Calculated properties

r2SCAN meta-GGA predicts that ordered Ta₀.₅Nb₂.₅CN₂ (#12) (+1.6% (010) biaxial strain, out-of-plane dimension fixed) has a near-Fermi-level density of states (DOS, window half-width ≈ 0.4 eV) of 0.353 states/eV per atom, a total energy per atom referenced to zero strain of 11.85 meV/atom and an average of the two in-plane principal stresses (tension taken as positive) of 10.63 GPa.
r2SCAN meta-GGA predicts that HfTi2MoO8 (Cmmm) has a near-Fermi-level density of states (DOS, window half-width ≈ 0.4 eV) of 0.210 states/eV per atom, a spin polarisation of the electronic states near the Fermi level of 90.60 % and a maximum site-projected spin moment of 1.472 Bohr magnetons.
GGA-PBE predicts that Ta₂MoCo₉ (#160) (-1.6% equibiaxial strain in (0001)) has a near-Fermi-level density of states (DOS, window half-width ≈ 0.4 eV) of 0.927 states/eV per atom.
GGA-PBEsol predicts that Ta₂Mo₄CN₅ (#156) (-1% equibiaxial strain in (0001)) has a near-Fermi-level density of states (DOS, window half-width ≈ 0.4 eV) of 0.382 states/eV per atom.